ZrSnTe4 (I-4), at the lattice parameters of TiSnTe4 by r2SCAN (remark: doubtful) => average electronic part of the relative permittivity 10.79, static refractive index n(0) averaged over directions 3.285
RhCu7 (Fm-3m) by PBEsol => formation energy from the elements 0.01 eV/atom
LaYGa2 (P4/mmm) by HSE06 => formation energy from the elements -0.66 eV/atom
TaZr2TiN4 (Pmm2) by PBEsol+DMFT => maximum dynamically screened moment of a d shell in the paramagnetic state 0.082 μB, maximum instantaneous local moment of a d shell 1.424 μB, m*/m_band 1.043